Crystal & Symmetry & System & Theory & Result \\
\hline
orthorhombic AlAgO$_2$ & Pna2$_1$ & +1.5% [010] uniaxial strain, lateral dimensions fixed & DFT (r2SCAN) & median energy of the optical transitions 8.299 eV; energy relative to the unstrained cell 1.395 meV/atom; uniaxial stress, positive in tension 2.707 GPa \\
triclinic GaAlCs$_2$C$_4$O$_{12}$ & P$\bar{1}$ & - & rMGGAC & median energy of the optical transitions 14.03 eV \\